When an uncharged 180-degree domain wall in monolayer PbGeTe2 with the SnS structure (Pb and Te below, Ge and Te above) (started between two rows, two walls per 10 cells) is calculated with DFT (PBEsol) (remark: not checked against measurements; the wall may be at a saddle, and functionals differ widely), the wall energy (negative if stripes are preferred) is 27.76 meV/Å, the wall width (from the steepest gradient between rows) is 6.5 Å and the peak polar displacement between the walls as a share of the uniform layer's is 0.99.

We ran DFT (PBEsol) on an uncharged 180° domain wall in an SnS-type monolayer of Ge2STe (Ge and S above, Ge and Te below) (started on a row with an upper metal, two walls per 6 cells) (remark: not checked against measurements; the wall may be at a saddle, and functionals differ widely) and found that its wall energy (negative if stripes are preferred) is 55.87 meV/Å and its peak polar displacement between the walls as a share of the uniform layer's is 0.96.

When an uncharged 180° domain wall in an NbOI2-type monolayer of NbOClBr (Cl and Br on alternate bridges, with the metals paired across Cl) (started between two pairs of chains, two walls per 4 cells) is calculated with DFT-LDA (remark: not checked against measurements; the wall may be at a saddle, and functionals differ widely), the wall energy (negative if stripes are preferred) is 0.02 meV/Å, the wall width (from the steepest gradient between rows) is 4.1 Å and the peak polar displacement between the walls as a share of the uniform layer's is 0.99.